Computed values

With PBE0-D3(BJ), we obtain for the gas-phase reaction GeCl3I → GeCl3 + I a Ge-I distance to the leaving ligand in the reactant of 2.476 Å, a total Wiberg-Mayer bond order to the leaving ligand of 0.97, a relaxed force constant of the bond that breaks of 186 N/m, a Bader charge on the leaving ligand in the reactant of -0.23 e and an electronic dissociation energy to unrelaxed fragments of 274 kJ/mol. With ωB97X-D3(BJ), we obtain for gaseous Rh(OAc)2⁺ (singlet, cation of: bis(acetato)rhodium) (remark: a ground state's spin is unsure) a Hirshfeld charge on the Rh atom of 0.80 e and a Hirshfeld charge on each acetato ligand of 0.10 e. With scalar-relativistic ωB97M-V, we obtain for the Cu + Os system (two neutral atoms in free space) (lowest electronic state found, relative to the separate atoms) (remark: not checked against measurements) an interaction energy (0.35 Å apart) of 7748.2 eV, an interaction energy (0.4 Å apart) of 5233.1 eV, an interaction energy (0.45 Å apart) of 3663.9 eV, an interaction energy (0.5 Å apart) of 2632.1 eV, an interaction energy (0.6 Å apart) of 1397.5 eV and an interaction energy (0.7 Å apart) of 755.2 eV. Calculations on a surface O atom (bonded to 3 Pt; level with the surface's top heavy atom; one of 4 alike) of O-covered Pt(111) (0.25 ML, fcc sites, 2×2) with PBEsol ΔSCF on r²SCAN+rVV10 geometries yield a core-level O 1s binding energy (from the Fermi level, calibrated to one measured line) of 530.52 eV. Calculations on Ti replacing Hf (Ti$_{\mathrm{Hf}}$) in ordered Hf$_{0.5}$Zr$_{0.5}$O$_2$ (No. 7) (polar orthorhombic phase, Hf and Zr in alternate (001) planes, charge -1, spin 1/2, about C1 symmetry, nucleus: O with 1 Ti at 2.03 Å and 2 Zr at 2.03 to 2.15 Å, 2.03 Å from the atom with the most spin) with r²SCAN on HSE06 geometries yield a quadrupole coupling eQVzz/h of ¹⁷O of 1.39 MHz and a net spin on the atom (in its Voronoi cell) of -0.007 electrons. With r²SCAN, we obtain for an O atom (bonded to 1 Ga and 2 Zn; 3.83 Å from the defect) at interstitial H (charge -1; as a hydroxyl; nearest metals Zn at 2.4 Å, Zn at 2.4 Å, Zn at 2.4 Å, Ga at 2.9 Å and Zn at 2.9 Å) in gallium zinc oxide (amorphous, 1 Ga per 5 Zn) (remark: such values missed their lab check; a learned potential made the glass; metals trap two of the electrons, and in HSE06 such forms are almost never as stable as charge +1) a quadrupole coupling C_Q of ¹⁷O of 3.98 MHz and a field-gradient asymmetry η of 0.83. Calculations on the vacancy-P pair (V$_{\mathrm{O}}$–P$_{\mathrm{Si}}$) in α-quartz silicon(IV) oxide (No. 154) (charge +1, atom: Si with 3 O at 1.59 to 1.61 Å and 1 P at 2.42 Å, 1.2 Å from the defect) with PBEsol ΔSCF on r²SCAN geometries (remark: such values missed their lab check; the frozen core may make Si's shifts 10 to 20% too large) yield a core-level Si 2p binding-energy shift (relative to the perfect crystal) of 1.10 eV. With r²SCAN, we obtain for Pca2₁ Hf$_{0.5}$Zr$_{0.5}$O$_2$ with 12.5% C on the cation sites (stress-free, one quasi-random Hf14Zr14C4O64 cell) (remark: not checked against measurements) a lattice constant a of 5.285 Å, a lattice constant b of 5.046 Å and a lattice constant c of 5.096 Å. Calculations on an O atom (bonded to 2 Ga and 2 Zn; 2.63 Å from the defect) at an O vacancy (charge +2; the missing O was bonded to 1 In, 1 Ga and 2 Zn; nearest metals Zn at 1.9 Å, Ga at 2.4 Å, Zn at 2.5 Å, In at 2.6 Å and Ga at 3.4 Å) in amorphous-phase InGaZnO$_4$ with r²SCAN (remark: not checked against measurements; a learned potential made the glass; includes a lasting rearrangement of the glass; without the cell's charged background, about 0.2 eV higher per unit of positive charge; with the core hole its sign may differ) yield an initial-state O 1s binding-energy shift (relative to its element's mean in the defect-free film) of 0.43 eV and an initial-state O 1s binding-energy shift (relative to the same atom without the defect) of 0.42 eV. Calculations on the reaction O-H* + SiMe3(NMe2) → O-SiMe3* + HNMe2 (SiMe3(NMe2) = (dimethylamino)trimethylsilane) on model native oxide of Mo: a-MoO$_3$, 4.1 OH nm⁻² (1.46 nm² cell, gas at 10 Pa) with transition-state theory on rev-vdW-DF2//r²SCAN+rVV10 (remark: this method missed its lab check on sticking probabilities; a lower, reacted state exists; from a constrained structure, not a true saddle; one patch of a glass that a learned potential made; with estimated vibrations) yield a log10 of the reaction probability per collision (250 °C) of -3.8. Calculations on wurtzite MgTe, 180° domain wall, (11-20) wall plane (the armchair inversion boundary) with HSE06 on r²SCAN+rVV10 geometries (remark: not checked against measurements) yield a wall energy of 74.1 mJ/m² and a barrier for the whole wall to move one step of 83.0 mJ/m². Calculations on a 5-atom Pt cluster on bare AlN(10-10) (unreacted with the surface) with PBEsol (remark: the same calculation in r2SCAN+rVV10 missed its lab check; a larger cell may hold a lower, longer shape) yield an energy of the heaped or upright form less the flat-lying form of 0.18 eV. With transition-state theory on ωB97M-V//r²SCAN+rVV10, we obtain for the reaction O-ZnEt* + N2O → O-Zn(OEt)* + N2 (oxidant's insertion; following O-H* + ZnEt2 → O-ZnEt* + C2H6; the grafted Zn is bonded to one O and one OH of the surface) on hydroxylated wurtzite ZnO(0001) with 5.6 bridging OH/nm² (1.08 nm² cell) (remark: not checked against measurements; a structure isn't fully relaxed; the polar slab has an unscreened field) a log10 of the rate constant of crossing the barrier in s⁻¹ (from the adsorbed state, 300 °C) of -4.1 and a log10 of the rate constant of crossing the barrier in s⁻¹ (from the adsorbed state, 400 °C) of -1.6. Calculations on breakdown of Ir(CO)$_2$ already adsorbed on iridium (211) into Ir(CO)* and CO* with r²SCAN+rVV10//rev-vdW-DF2 (remark: the same calculation in rev-vdW-DF2 missed its lab check) yield an activation barrier from the adsorbed reactant of 0.05 eV. Calculations on SiI$_4$ on amorphous Al$_2$O$_3$ with 7.2 OH/nm² (coverage 0.90 per nm², reacted: split into SiI3 (on O) and I (unbound), 1 I-Si bond opened) with ωB97M-V//r²SCAN+rVV10 (remark: not checked against measurements; one small patch, and a learned potential made the glass; the surface is metastable, as it has a lower form; other products may be lower) yield a reactive adsorption energy from the gas (negative if exothermic) of -1.86 eV. Calculations on SiH$_2$N(CH$_3$)$_2$* → SiHN(CH$_3$)$_2$* + H* on the Si-terminated Mo$_3$Si(110) surface with rev-vdW-DF2 (remark: this method missed its lab check; the top lies below the separated reactants or products) yield an activation barrier from the adsorbed reactant of 0.29 eV. Calculations on He at an interstitial site (He$_{\mathrm{i}}$) in hcp cobalt metal (No. 194) (in the lowest form on its migration path) with PBEsol (remark: a rival form or path lies close; the same calculation in RPBE missed its lab check) yield a relaxation volume of 6.1 Å³. Calculations on a surface Hf atom (bonded to 5 F and O, and to O of the adsorbate; 0.8 Å below the adsorbate-free surface's top heavy atom) beside intact adsorbed acetylacetone (enol) on surface-fluorinated (-111)-oriented monoclinic HfO$_2$ (fluorine areal density 18.3 nm⁻²) (coverage 0.76 per nm²) with r²SCAN ΔSCF on r²SCAN+rVV10 geometries (remark: its lab check passed, but had no case like this; the surface is metastable, as it has a lower form; a bond of the surface opens; less sure for a transition metal in a compound) yield a core-level Hf 4f7/2 binding-energy shift (relative to the substrate's own line) of 1.84 eV, an initial-state part of the Hf 4f7/2 shift (relative to the substrate's own line) of 1.44 eV and a final-state (screening) part of the Hf 4f7/2 shift (relative to the substrate's own line) of 0.40 eV. Calculations on an O atom (bonded to 1 In, 1 Ga and 1 Zn; 1.58 Å from the defect) at interstitial H (charge +1; as a hydroxyl; nearest metals In at 2.5 Å, Zn at 2.5 Å, In at 2.7 Å, In at 2.7 Å and Zn at 2.7 Å) in amorphous In-Ga-Zn oxide (In:Ga:Zn = 1:1:2) with HSE06 on r²SCAN geometries (remark: such values missed their lab check; a learned potential made the glass) yield a quadrupole coupling C_Q of ¹⁷O of -3.43 MHz. With HSE06 ΔSCF on r²SCAN+rVV10 geometries, we obtain for an N atom (in C6H23HfN6Ti; bonded to 2 C and Ti; one of 3 alike) of the adsorbed product of the step Hf-N-H* + Ti(NMe2)4 → Hf-N-Ti(NMe2)3* + HNMe2 (earlier: HfCl4 binds at N-H and loses Cl as HCl, then NH3 replaces the grafted group's Cl with NH2, releasing HCl (three times)) on β-Si3N4(0001) with 6.0 NH2 and 6.0 NH per nm² (coverage 0.67 per nm²) (remark: not checked against measurements; the product may have lower forms) a core-level N 1s binding-energy shift (relative to N bonded to 2 C and Ti in gaseous Ti(NMe2)4) of -1.89 eV. With HSE06-D3(BJ)//r²SCAN+rVV10, we obtain for the etch step (*Si)SiF3 + *Si-F → *Si-*Si + SiF4(g) (SiF4 leaving, with a neighbour's F; once the site has reacted with 2 F2) on Si(110):F (1 F per top Si) (1.25 nm² cell) (remark: its k-points omit Γ, so the gap may be too wide; may include the relief of strain in an etched pit) a calculated gap of the thin slab with its surface states (after the step, with any gaseous product gone) of 2.33 eV, a highest occupied level of the slab (after the step, with any gaseous product gone, relative to vacuum) of -7.32 eV and a lowest unoccupied level of the slab (after the step, with any gaseous product gone, relative to vacuum) of -5.00 eV. With r²SCAN+rVV10, we obtain for one gold atom on an unsupported, defect-free monolayer of 1T-PtS$_2$ (where it lands) (remark: this method missed its lab check) a distance from the sheet's mid-plane of 2.90 Å. With CCSD(T)//PBE0-D3(BJ), we obtain for the gas-phase reaction YCl3 + NH3 → YCl2(NH2) + HCl (remark: not checked against measurements) a reaction enthalpy at 298 K of 107.6 kJ/mol. Calculations on the reaction Hf(MeCp)2Me(OMe) → C14H19HfO* + H* (by C-H scission; Hf(MeCp)2Me(OMe) = methoxo(methyl)bis(methylcyclopentadienyl)hafnium) at a full inhibitor layer of pyridine (bound by pyridine → C5H4N* + ½ H2; 4.7 per nm²) on W(110) (clean surface) (1.48 nm² cell) with r²SCAN+rVV10 (remark: the inhibitors move aside, over an unknown barrier) yield a reacting C-H distance at the transition state of 1.80 Å, a reacting H-W distance at the transition state of 2.13 Å and a reacting C-W distance at the transition state of 3.48 Å. With PBEsol ΔSCF on r²SCAN+rVV10 geometries, we obtain for a surface Ru atom (bonded to 6 Al and 4 Ru, and to N of the adsorbate; 0.2 Å above the adsorbate-free surface's top heavy atom) beside intact adsorbed N2O on bare RuAl(110) (coverage 1.00 per nm²) (remark: its lab check passed, but had no case like this; its calibration, in a metal, may not carry over; at best metastable, as a reacted form is lower) a core-level Ru 3d5/2 binding energy (from the Fermi level, calibrated to one measured line) of 279.40 eV. With r²SCAN, we obtain for Al on Ta's site in amorphous Ru37Ta37N26 (mean over sites) (remark: not checked against measurements; a learned potential made the glass; only 2 sites gave a value) a substitution energy (against bulk Al and bulk Ta) of 0.76 eV. Calculations on gaseous MeSH (name: methanethiol) with B2GP-PLYP-D3(BJ)//ωB97X-D3(BJ) yield a vertical ionization energy of 9.35 eV and an adiabatic ionization energy of 9.28 eV. With r²SCAN+rVV10, we obtain for the reaction H* + H* → H2(g) (recombinative desorption) at neighbouring atoms of two dimers in one row (Si-H and Si-H) on otherwise clean Si(001)-2×1, with one P atom just under the site (2.36 nm² cell) (remark: not checked against measurements; a bare dimer is flat rather than buckled in some state) a reaction energy (to the separated products) of 2.06 eV and a reaction energy (to the adsorbed products, before desorption) of 2.23 eV. Calculations on the reaction Ru(dmbd)(CO)3 → C9H9O3Ru* + H* (by C-H scission; Ru(dmbd)(CO)3 = tricarbonyl(2,3-dimethylbutadiene)ruthenium) at a full inhibitor layer of acetylacetone (enol) (bound by Hacac → C5H7O2* + ½ H2; 2.5 per nm²) on Ru(0001) (clean surface) (1.57 nm² cell) with optB88-vdW//r²SCAN+rVV10 (remark: not checked against measurements; a product has no bond to the surface, and might desorb) yield a reaction energy (from the separated reactants to the adsorbed products) of 0.28 eV. With r²SCAN+rVV10//rev-vdW-DF2, we obtain for the dissociation of adsorbed Mo(CO)5 into adsorbed Mo(CO)4 and CO on the Si-terminated (112) surface of tetragonal MoSi2 (remark: the same calculation in rev-vdW-DF2 missed its lab check) an activation barrier from the adsorbed reactant of 0.44 eV. With one-shot HSE06 on r²SCAN+rVV10 orbitals and geometries, we obtain for a Pca2_1 HfO$_2$ (001) slab in vacuum (6 cation layers) (polar axis c, 1×2 cell, with 2 × (OH⁻ added on the positive face and H⁺ added on the negative face), doped with 2 Lu for Hf and 1 O vacancy per 52 Å² cell, dopants in the outermost cation layer at the polarization's positive face) (remark: the same calculation in r2SCAN+rVV10 missed its lab check; includes a lasting rearrangement of the host) a segregation energy from the film's middle (negative if favorable) of 0.112 eV per Lu. Calculations on wurtzite AlN doped with 16.7% In on the cation sites ((0001) film at 0% biaxial strain, one quasi-random Al40In8N48 cell) with r²SCAN (remark: not checked against measurements) yield a static permittivity perpendicular to c (at fixed strain) of 8.43 and a static permittivity along c (at fixed strain) of 9.82.